Computed values

Mg2GaCr3S8 (space group R-3m) / DFT (r2SCAN) / MFP below which phonons contribute 50% of κ_lat at 300 K (r²SCAN, BTE): 126.5 nm / proportion of heat-carrying phonon scattering due to four-phonon interactions in an r2SCAN BTE calculation at 300 K: 4.3 %
PtLa4Se3 (space group Cmmm, no. 65) / r²SCAN+rVV10 / MFP below which phonons contribute 50% of κ_lat at 300 K (r²SCAN, BTE): 35.5 nm / proportion of heat-carrying phonon scattering due to four-phonon interactions in an r2SCAN BTE calculation at 300 K: 8.4 %
Hg2Ge2AsP3 (space group C2, no. 5) / DFT (r2SCAN) / MFP below which phonons contribute 50% of κ_lat at 300 K (r²SCAN, BTE): 59.7 nm / proportion of heat-carrying phonon scattering due to four-phonon interactions in an r2SCAN BTE calculation at 300 K: 19.6 %
orthorhombic yttrium manganite (space group Pnma, no. 62) / DFT (r2SCAN) / MFP below which phonons contribute 50% of κ_lat at 300 K (r²SCAN, BTE): 27.2 nm / proportion of heat-carrying phonon scattering due to four-phonon interactions in an r2SCAN BTE calculation at 300 K: 5.0 %
SrGe4O9 (space group P321, no. 150) / DFT (r2SCAN) / MFP below which phonons contribute 50% of κ_lat at 300 K (r²SCAN, BTE): 4.3 nm / proportion of heat-carrying phonon scattering due to four-phonon interactions in an r2SCAN BTE calculation at 300 K: 11.8 %
BiIn2As (space group I-42d, no. 122) / r²SCAN+rVV10 / MFP below which phonons contribute 50% of κ_lat at 300 K (r²SCAN, BTE): 197.5 nm / proportion of heat-carrying phonon scattering due to four-phonon interactions in an r2SCAN BTE calculation at 300 K: 23.6 %
cadmium polonide (space group F-43m, no. 216) / DFT (r2SCAN) / MFP below which phonons contribute 50% of κ_lat at 300 K (r²SCAN, BTE): 153.9 nm / proportion of heat-carrying phonon scattering due to four-phonon interactions in an r2SCAN BTE calculation at 300 K: 61.3 %
Sc2Sr2Ge2O (space group I4/mmm, no. 139) / DFT (r2SCAN) / MFP below which phonons contribute 50% of κ_lat at 300 K (r²SCAN, BTE): 35.8 nm / proportion of heat-carrying phonon scattering due to four-phonon interactions in an r2SCAN BTE calculation at 300 K: 7.5 %
Bi8Te3 (space group R-3m, no. 166) / r²SCAN+rVV10 / MFP below which phonons contribute 50% of κ_lat at 300 K (r²SCAN, BTE): 17.0 nm / proportion of heat-carrying phonon scattering due to four-phonon interactions in an r2SCAN BTE calculation at 300 K: 22.3 %
Sn3K2O7 (space group Pnma, no. 62) / DFT (r2SCAN) / MFP below which phonons contribute 50% of κ_lat at 300 K (r²SCAN, BTE): 21.2 nm / mean κ_lat at 300 K with no phonon–isotope scattering (r2SCAN phonon BTE): 6.23 W/(m·K) / proportion of heat-carrying phonon scattering due to four-phonon interactions in an r2SCAN BTE calculation at 300 K: 7.2 %
MnLaSbO6 (space group P312, no. 149) / DFT (r2SCAN) / MFP below which phonons contribute 50% of κ_lat at 300 K (r²SCAN, BTE): 28.8 nm / proportion of heat-carrying phonon scattering due to four-phonon interactions in an r2SCAN BTE calculation at 300 K: 4.7 %
Ga2Ba2O5 (space group Pbca, no. 61) / DFT (r2SCAN) / MFP below which phonons contribute 50% of κ_lat at 300 K (r²SCAN, BTE): 27.3 nm / proportion of heat-carrying phonon scattering due to four-phonon interactions in an r2SCAN BTE calculation at 300 K: 10.2 %
Si2Se (space group Cmcm, no. 63) / r²SCAN+rVV10 / MFP below which phonons contribute 50% of κ_lat at 300 K (r²SCAN, BTE): 52.3 nm / proportion of heat-carrying phonon scattering due to four-phonon interactions in an r2SCAN BTE calculation at 300 K: 12.6 %
Ba4In2O (space group I41/amd) / DFT (r2SCAN) / MFP below which phonons contribute 50% of κ_lat at 300 K (r²SCAN, BTE): 5.2 nm / proportion of heat-carrying phonon scattering due to four-phonon interactions in an r2SCAN BTE calculation at 300 K: 12.0 %
HgCu2GeTe2Se2 (space group C2, no. 5) / r²SCAN+rVV10 / MFP below which phonons contribute 50% of κ_lat at 300 K (r²SCAN, BTE): 51.5 nm / proportion of heat-carrying phonon scattering due to four-phonon interactions in an r2SCAN BTE calculation at 300 K: 23.0 %